| crystal | case | theory | remark | energy of the non-flat (heaped or upright) geometry referenced to the flat-lying geometry [eV] |
|---|---|---|---|---|
| a 2-atom Zn cluster on monolayer MoTe2 | unreacted with the surface | HSE06+D3(BJ)//r2SCAN+rVV10 | the same calculation in r2SCAN+rVV10 missed its lab check | 0.29 |